Calculated properties

Pd2AuTe6 in P-31m, neutral Pd-on-Te antisite, 27-atom cell / HSE (remark: doubtful: the cells may differ in a second way, such as a distortion that only some of them made, so their differences needn't come from the stated change) / density of states within about 0.4 eV of the Fermi level 0.378 states/eV per atom
Cd4ZnTe5 in I-4, neutral Te vacancy (next to 4 Cd), 30-atom cell, from the pure elements / MACE-MPA-0 (machine-learned potential) / formation energy 2.55 eV
La6As2SbBi2P in C2/m, #12 / BEEF-vdW / density of states within about 0.4 eV of the Fermi level 0.222 states/eV per atom
Sc2PdZn6 in C2/m, #12, (110) surface plane, 9.5 Å slab / r²SCAN / work function 3.54 eV
NbMoB2 in Amm2, #38, niobium-site vanadium, 1/7 substitution / DFT-LDA (remark: doubtful: it includes the strain energy of another functional's geometry) / substitution energy 0.08 eV
CaCuP2, (100) thin film, thickness: approx. 10 Å, indexing: ordered cell, substitution: Y for outermost Ca / GGA-PBEsol / spin polarisation near the Fermi level 5.04 % / largest spin moment on one atom 0.034 μB
NaAuO2 in P2_1/m, #11 / GGA-PBEsol / lattice constant a 3.599 Å / lattice constant b 5.887 Å / lattice constant c 5.893 Å
Zr3AlC2 MAX phase, Sn_Al center, 1/6 substitution / r2SCAN+D3(BJ)+SOC / substitution energy -1.00 eV
Y3Zn4Al7 in P-1, neutral Y-on-Al antisite (next to 5 Al, 2 Y and 3 Zn), 28-atom cell / GGA-PBEsol / density of states within about 0.4 eV of the Fermi level 0.403 states/eV per atom
SnPt2Se6 in P-31m, #162 / DFT-LDA (remark: doubtful) / mean electron effective mass 0.54 m_e
D019 WIr3 in P6_3/mmc, #194, Ge_W center, 1/6 substitution / r²SCAN / density of states within about 0.4 eV of the Fermi level 0.477 states/eV per atom
In7NP6 in Imm2 / HSE12 / theoretical widest gap near the Fermi level 0.706 eV / theoretical gap between filled and empty levels 0.706 eV
Sc2C in P-3m1, #164, (10-10) surface plane, 14.2 Å slab / MS-PBEl / work function 2.72 eV
Au6Ag5Sn, (010) thin film, thickness ≈ 9 Å, indexed as {11-20} in the underlying hexagonal cell, Cu substituted for the outermost Ag / HSE / work function 4.56 eV
Ga8S8Te3Se in Pmm2 / GGA-PBEsol / volume 25.3 Å³/atom
BaTa5O8 in P4/m, #83 / mTASK / density of states within about 0.4 eV of the Fermi level 0.132 states/eV per atom